Calculated properties

Formula & Space group & Case & Functional & Result \\
\hline
Sc7BiTe2Se2 & P1 & close pair & optB86b-vdW & N(E) within ~0.4 eV of EF 0.907 states/eV per atom \\
MgZn2-type HfFe2 & - & - & DFT (PBEsol) & N(E) within ~0.4 eV of EF 0.978 states/eV per atom; spin polarisation of the electronic states near the Fermi level -9.53 %; maximum site-projected spin moment 1.656 μB \\
MgHf2Ir3 & P4/mmm & - & r2SCAN+rVV10 & formation energy -0.86 eV per atom \\
BeP2 & P21/c & neutral copper interstitial, 24-atom cell & r2SCAN+D3(BJ)-ATM & calculated largest spacing between adjacent energy levels near the Fermi level 1.098 eV; calculated highest occupied to lowest unoccupied eigenvalue gap 0.000 eV \\
G-phase Ti6Co7Al16 & - & - & r2SCAN meta-GGA & N(E) within ~0.4 eV of EF 0.717 states/eV per atom \\
PdNi5 & P-6m2 & (11-20) surface, 6.3 Å film & r2SCAN meta-GGA & E_vac − EF 4.52 eV \\
Fe8Zn & I4/mmm & neutral B interstitial, 27-atom cell & HSE06 hybrid DFT & N(E) within ~0.4 eV of EF 0.343 states/eV per atom; spin polarisation of the electronic states near the Fermi level -39.40 %; maximum site-projected spin moment 3.005 μB \\
HfTi4C5 & I4/m & (100) surface, 10.3 Å film & HSE06 hybrid DFT & E_vac − EF 4.21 eV \\